Computed values

Formula & Symmetry & Case & Functional & Remark & Result \\
\hline
B3AlN3As & Amm2 & at p = 1.5 GPa & OFR2 & - & DOS near EF (about ±0.2 eV) 0.118 states/eV per atom \\
TaTiNb4Si4 & P4/m & +1% biaxial strain in the (001) plane, other dimensions held & DFT-PBEsol & - & DOS near EF (about ±0.2 eV) 0.570 states/eV per atom; E_strain 4.619 meV per atom; average of the two in-plane principal stresses (tension taken as positive) 4.667 GPa \\
BaRh2Zn & R-3m & - & MS-PBEl & - & DOS near EF (about ±0.2 eV) 0.680 states/eV per atom; avg. Fermi velocity vF 2.248 10⁵ m/s \\
TiAu4Al3 & P4/mmm & - & DFT (LDA) & - & DOS near EF (about ±0.2 eV) 0.321 states/eV per atom \\
In4NPAs2 & P3m1 & - & hybrid DFT (HSE06) & - & DOS near EF (about ±0.2 eV) 0.049 states/eV per atom; modulus of rigidity (Hill average) 28.81 GPa; VRH Young's modulus 75.95 GPa; elastic constant C11 104.2 GPa; elastic constant C12 54.21 GPa; elastic constant C13 42.95 GPa \\
TiW & Imma & - & DFT (r2SCAN) & - & DOS near EF (about ±0.2 eV) 1.085 states/eV per atom; avg. Fermi velocity vF 3.503 10⁵ m/s; direction-averaged ωp 5.126 eV; (ρλ)_avg over directions 8.036 10⁻¹⁶ Ω m² \\
Li3Te & Pm-3m & using the Ag3Te cell parameters & DFT-PBEsol & - & DOS near EF (about ±0.2 eV) 0.184 states/eV per atom; direction-averaged ωp 3.696 eV; (ρλ)_avg over directions 26.60 10⁻¹⁶ Ω m² \\
Y3Sc3CuSi2 & P-62m & - & WC & doubtful: the average over energy may be far from the value at the Fermi level itself, and can even change the other way & DOS near EF (about ±0.2 eV) 1.558 states/eV per atom \\
TiV2Ru & F-43m & at p = 9 GPa & DFT (r2SCAN) & - & DOS near EF (about ±0.2 eV) 1.075 states/eV per atom; avg. Fermi velocity vF 3.984 10⁵ m/s \\
YRh & Pm-3m & using the ScRh cell parameters & DFT (LDA) & - & DOS near EF (about ±0.2 eV) 0.520 states/eV per atom; avg. Fermi velocity vF 5.120 10⁵ m/s \\
Ta2Nb3V & R-3m & - & mBEEF & - & DOS near EF (about ±0.2 eV) 0.891 states/eV per atom \\
Ca2AgAu & Amm2 & - & DFT-PBEsol & - & DOS near EF (about ±0.2 eV) 0.581 states/eV per atom; avg. Fermi velocity vF 5.100 10⁵ m/s; modulus of rigidity (Hill average) 19.21 GPa; VRH Young's modulus 50.65 GPa; direction-averaged ωp 4.716 eV; (ρλ)_avg over directions 13.84 10⁻¹⁶ Ω m² \\